{"compound": "Ru2Al3", "space_group": "I4/mmm", "system": "Na on Ru's site", "method": "DFT-r2SCAN", "Na Bader charge [e]": 0.72, "μ(Na) [Bohr magnetons]": 0, "relaxation volume ΔV_rel [Å³]": 9.0, "shortest Na-Al interatomic distance [Å]": 2.72, "shortest Na-Ru interatomic distance [Å]": 2.79}
{"compound": "AlTiN2", "space_group": "I41/amd", "system": "one extra Na atom, ordered alloy, substituting for one Al, which it kicked out", "method": "DFT-r2SCAN", "Na Bader charge [e]": 0.78, "μ(Na) [Bohr magnetons]": 0, "relaxation volume ΔV_rel [Å³]": 21.4, "shortest Na-N interatomic distance [Å]": 2.03, "shortest Na-Al interatomic distance [Å]": 2.07, "shortest Na-Ti interatomic distance [Å]": 2.63}
{"compound": "MgO", "space_group": "Fm-3m", "system": "Ti-Na pair (Ti_{Mg}–Na_{Mg}), charge +1, atom: Na with 6 O at 2.18 to 2.24 Å, part of the defect", "method": "DFT-r2SCAN", "ground-state Bader charge of Na [e]": 0.82}